crystal & space group & theory & cell volume per atom [A^3/atom] \\
\hline
BaIn$_2$Te$_4$ & Cccm, orthorhombic & r²SCAN+rVV10 & 38 \\
Tl$_2$AgCuS$_2$ & Pccm, orthorhombic & DFT-r2SCAN & 23 \\